Simulation summary

Within ωB97X, Ti₂SiGeO₈ (I4̄m2) (at the lattice parameters of Zr₂SiGeO₈) is found to have a calculated bandgap energy of 8.87 eV.